formula  symmetry  case  theory  remark  result
MgLa2MnO6  R-3  substitutional lithium impurity at the magnesium site, 1/4 substitution  r²SCAN  -  net spin moment of the cell 11 μB; largest spin moment on one atom 2.528 μB
In7NP3As3  Imm2  substitutional titanium impurity at the indium site (site 7 of 7), 1/14 substitution  r²SCAN+D3(BJ)  doubtful: the moment doesn't fit the electron count, so bands are partly filled on this k-mesh  net spin moment of the cell 0.875 μB; largest spin moment on one atom 0.655 μB
Fe2GaSi  P4/mmm  substitutional indium impurity at the silicon site, 1/8 substitution  BEEF-vdW  doubtful  net spin moment of the cell 3.461 μB
Na3GaI4  I4/mmm  substitutional tin impurity at the gallium site, 1/4 substitution  optB86b-vdW  doubtful  net spin moment of the cell 0.336 μB; largest spin moment on one atom 0.106 μB
Na2TlSbI6  R3  substitutional magnesium impurity at the sodium site (site 1 of 2), 1/8 substitution  r²SCAN+rVV10  -  net spin moment of the cell 1 μB; largest spin moment on one atom 0.165 μB
Te4O9  R-3  substitutional manganese impurity at the tellurium site (4-fold site), 1/8 substitution  HLE17  -  net spin moment of the cell 3 μB; largest spin moment on one atom 3.053 μB
InMn2GaO6  R3  substitutional chlorine impurity at the oxygen site (3-fold site), 1/24 substitution  PBEsol+U  -  net spin moment of the cell 33 μB; largest spin moment on one atom 4.539 μB
Sr3Ca3As4P2  P-62m  substitutional germanium impurity at the phosphorus site, 1/6 substitution  vdW-DF2  doubtful  net spin moment of the cell 0.499 μB; largest spin moment on one atom 0.092 μB
NaInTiF6  P312  neutral vacancy on the fluorine sublattice, cell size N_atoms = 27  r²SCAN  -  net spin moment of the cell 1 μB; largest spin moment on one atom 0.595 μB
scheelite HfGeO4  -  substitutional copper impurity at the germanium site, 1/4 substitution  PBEsol  -  net spin moment of the cell 1 μB; largest spin moment on one atom 0.350 μB
ZrTeS4  -  substitutional antimony impurity at the sulfur site (next to 2 Te and 1 Zr) in a sheet, 1/48 substitution  LDA  -  net spin moment of the cell 1 μB; largest spin moment on one atom 0.492 μB
HfZr2S6  -  substitutional antimony impurity at the hafnium site in a sheet, 1/4 substitution  r²SCAN  -  net spin moment of the cell 0.996 μB; largest spin moment on one atom 0.139 μB